bare Mo(110) surface, reaction TiCl3* → TiCl2* + Cl* (further dissociation; following TiCl4 → TiCl3* + Cl*; the grafted Ti is bonded to three Mo of the surface), 1.12 nm² cell | r2SCAN+rVV10 | TS bond length of the Ti–Cl bond that is cleaved 2.97 Å | lower bound on ν‡ (imaginary mode, absolute value) 47 cm⁻¹